Q: What does Meep, on r2SCAN+rVV10 with the gap of HSE06 give for GaAlSb2 (space group P-4m2)?
A: The wire grid's extinction ratio at 193 nm is 14.2 dB and the wire grid's transmittance at 193 nm is 33 %.